DFT results

compound, space group, system, theory, remark, net magnetic moment [μB/atom]
DyPbSrSbO₆, #216, -, PBE, -, 0.50
MnNaO₂, #2, under 4.5 GPa, PBE, -, 0.00
Fe₂BiTiO₆, #146, under 12 GPa, PBEsol, -, 0.00
NiCuKF₅, #74, -, r2SCAN, -, 0.12
MnHg₂F₄, #55, -, r2SCAN, -, 0.00
Fe₃V₃C, #227, -, PBE, -, 0.40
InTi, #221, lattice parameters set to HfIn values, AM05, -, 0.28
TaTi2MoCN3, P3m1, -, PBEsol, -, 0.14
Ru₃Sr₂BaO₉, #123, -, SCAN, -, 0.42
Ag2NiSn, Fm-3m, on the lattice of Cu2NiSn, MS2, -, 0.00
Ni₃TeO₆, #146, "AFM, alternating (101̄0) planes", HSE06, -, 0.00
Mn₂CaSrO₆, #225, -, PBE, not the ground state, 0.60